Computed values

* Ag-Cu-In compound Ag4CuIn (space group Amm2), (010) face, 4.4-Å-thick slab: r2SCAN ⟨dNN⟩ 2.708 angstrom, slab thickness between the outermost nuclei 3.443 angstrom, shortest nearest-neighbor distance 2.328 angstrom
* (100) MoGeSi surface (space group P4/nmm), 13.6-Å-thick slab: r2SCAN ⟨dNN⟩ 2.521 angstrom, slab thickness between the outermost nuclei 12.08 angstrom, shortest nearest-neighbor distance 2.413 angstrom
* rubidium osmium fluoride Rb2OsF6 (space group Fm-3m), (110) face, 12.2-Å-thick slab: r2SCAN ⟨dNN⟩ 2.167 angstrom, slab thickness between the outermost nuclei 11.69 angstrom, shortest nearest-neighbor distance 1.930 angstrom
* Pt-Pd-Cu compound Pt2PdCu3 (space group P4/mmm), (110) face, 5.8-Å-thick slab: r2SCAN ⟨dNN⟩ 2.591 angstrom, slab thickness between the outermost nuclei 4.014 angstrom, shortest nearest-neighbor distance 2.573 angstrom
* CdSbO2Cl (space group P21/m), (010) surface, 10.0 Å film: r2SCAN ⟨dNN⟩ 2.146 angstrom, slab thickness between the outermost nuclei 8.383 angstrom, shortest nearest-neighbor distance 1.971 angstrom
* Ag-Zn-Ga compound AgZnGa (space group P3m1), (11-20) face, 7.3-Å-thick slab: r2SCAN ⟨dNN⟩ 2.643 angstrom, slab thickness between the outermost nuclei 5.715 angstrom, shortest nearest-neighbor distance 2.597 angstrom
* Ag-Zn-Ga compound Ag8Zn2Ga (space group C2/m), (110) face, 7.8-Å-thick slab: r2SCAN ⟨dNN⟩ 2.637 angstrom, slab thickness between the outermost nuclei 7.276 angstrom, shortest nearest-neighbor distance 2.590 angstrom
* cesium copper manganese chloride Cs2CuMnCl6 (space group I4/mmm), (100) face, 14.4-Å-thick slab: r2SCAN ⟨dNN⟩ 2.551 angstrom, slab thickness between the outermost nuclei 14.34 angstrom, shortest nearest-neighbor distance 2.210 angstrom
* (110) BaAgAsTe3 surface (space group P21/m), 11.6-Å-thick slab: r2SCAN ⟨dNN⟩ 2.825 angstrom, slab thickness between the outermost nuclei 11.14 angstrom, shortest nearest-neighbor distance 2.592 angstrom
* Mg-Y-Ir compound MgY3Ir2 (space group P4/mmm), (110) face, 9.8-Å-thick slab: r2SCAN ⟨dNN⟩ 2.895 angstrom, slab thickness between the outermost nuclei 7.509 angstrom, shortest nearest-neighbor distance 2.720 angstrom
* magnesium nickel indium germanide Mg3NiIn3Ge2 (space group P-62m), (10-10) face, 12.5-Å-thick slab: r2SCAN ⟨dNN⟩ 2.729 angstrom, slab thickness between the outermost nuclei 10.61 angstrom, shortest nearest-neighbor distance 2.664 angstrom
* iridium bismuth selenide IrBiSe (space group P21/c), (100) face, 12.7-Å-thick slab: r2SCAN ⟨dNN⟩ 2.504 angstrom, slab thickness between the outermost nuclei 10.77 angstrom, shortest nearest-neighbor distance 2.323 angstrom
* Pt-Ag compound Pt7Ag6 (space group R-3m), (10-11) face, 13.5-Å-thick slab: r2SCAN ⟨dNN⟩ 2.698 angstrom, slab thickness between the outermost nuclei 12.69 angstrom, shortest nearest-neighbor distance 2.604 angstrom
* calcium cobalt phosphide CaCo2P2 (space group P4/nmm), (100) face, 11.5-Å-thick slab: PBEsol ⟨dNN⟩ 2.323 angstrom, slab thickness between the outermost nuclei 10.01 angstrom, shortest nearest-neighbor distance 2.133 angstrom
* Nb-Ni-Sn compound NbNi2Sn (space group Fm-3m), (110) face, 10.8-Å-thick slab: r2SCAN ⟨dNN⟩ 2.573 angstrom, slab thickness between the outermost nuclei 9.309 angstrom, shortest nearest-neighbor distance 2.526 angstrom
* Ir-Co compound IrCo4 (space group I4/mmm), (101) face, 7.6-Å-thick slab: PBEsol ⟨dNN⟩ 2.388 angstrom, slab thickness between the outermost nuclei 6.697 angstrom, shortest nearest-neighbor distance 2.342 angstrom
* zirconium nickel silicide ZrNiSi (space group P4/nmm), (001) face, 12.7-Å-thick slab: r2SCAN ⟨dNN⟩ 2.488 angstrom, slab thickness between the outermost nuclei 10.23 angstrom, shortest nearest-neighbor distance 2.370 angstrom
* Mn-Co-Sn compound Mn2CoSn (space group F-43m), (110) face, 4.2-Å-thick slab: PBEsol ⟨dNN⟩ 2.515 angstrom, slab thickness between the outermost nuclei 3.067 angstrom, shortest nearest-neighbor distance 2.444 angstrom
* Sr-Ca-Al compound SrCa2Al, (110) thin film, thickness: approx. 8 Å, indexing: ordered cell, substitution: La for outermost Ca: PBEsol ⟨dNN⟩ 3.250 angstrom, vertical distance between the top and bottom atoms 5.778 angstrom, nearest-neighbour distance from a substitution site to the rest of the slab 3.157 angstrom
* MgZrTiO5 (space group C2/m), (001) surface, 10.2 Å film: r2SCAN ⟨dNN⟩ 1.921 angstrom, slab thickness between the outermost nuclei 9.426 angstrom, shortest nearest-neighbor distance 1.842 angstrom
* Mg-Y-Sc compound MgYSc (space group P4/nmm), (100) face, 8.4-Å-thick slab: r2SCAN ⟨dNN⟩ 3.180 angstrom, slab thickness between the outermost nuclei 6.887 angstrom, shortest nearest-neighbor distance 3.049 angstrom
* SrCa2Te3 (space group Immm), (001) surface, 13.6 Å film: HSE06 ⟨dNN⟩ 3.157 angstrom, slab thickness between the outermost nuclei 11.79 angstrom, shortest nearest-neighbor distance 3.081 angstrom
* (10-11) hcp Al surface (space group P63/mmc), 19.6-Å-thick slab: r2SCAN ⟨dNN⟩ 2.812 angstrom, slab thickness between the outermost nuclei 17.58 angstrom, shortest nearest-neighbor distance 2.805 angstrom
* Zr-Pd-Ag compound ZrPdAg (space group I4mm), (110) face, 7.4-Å-thick slab: r2SCAN ⟨dNN⟩ 2.762 angstrom, slab thickness between the outermost nuclei 4.971 angstrom, shortest nearest-neighbor distance 2.685 angstrom
* HfPt2Au (space group P4/mmm), (110) surface, 9.7 Å film: r2SCAN ⟨dNN⟩ 2.731 angstrom, slab thickness between the outermost nuclei 7.806 angstrom, shortest nearest-neighbor distance 2.696 angstrom
* Nb-W-Mo compound Nb3W4Mo (space group P4mm), (110) face, 4.5-Å-thick slab: r2SCAN ⟨dNN⟩ 2.614 angstrom, slab thickness between the outermost nuclei 2.338 angstrom, shortest nearest-neighbor distance 2.549 angstrom
* (11-20) LuSF surface (space group R-3m), 3.9-Å-thick slab: HSE06 ⟨dNN⟩ 2.342 angstrom, slab thickness between the outermost nuclei 2.413 angstrom, shortest nearest-neighbor distance 2.148 angstrom
* scandium bismuth selenide Sc6BiSe3 (space group P21/m), (010) face, 5.8-Å-thick slab: PBEsol ⟨dNN⟩ 2.699 angstrom, slab thickness between the outermost nuclei 5.271 angstrom, shortest nearest-neighbor distance 2.551 angstrom
* zirconium iridium boride Zr2Ir6B (space group Fm-3m), (111) face, 4.6-Å-thick slab: r2SCAN ⟨dNN⟩ 2.228 angstrom, slab thickness between the outermost nuclei 2.389 angstrom, shortest nearest-neighbor distance 2.088 angstrom
* Sr-Zn-Sn compound SrZn2Sn2 (space group P21/m), (010) face, 4.5-Å-thick slab: r2SCAN ⟨dNN⟩ 2.792 angstrom, slab thickness between the outermost nuclei 2.659 angstrom, shortest nearest-neighbor distance 2.653 angstrom
* strontium lead selenide SrPbSe2 (space group R-3m), (11-20) face, 4.4-Å-thick slab: HSE06 ⟨dNN⟩ 2.826 angstrom, slab thickness between the outermost nuclei 1.985 angstrom, shortest nearest-neighbor distance 2.775 angstrom
* MoVS3Se (space group Cm), sheet, 1 layer: r2SCAN+D3(BJ) ⟨dNN⟩ 2.374 angstrom, vertical distance between the top and bottom atoms 3.175 angstrom, unit-cell parameter a 3.208 angstrom, lattice constant b 5.573 angstrom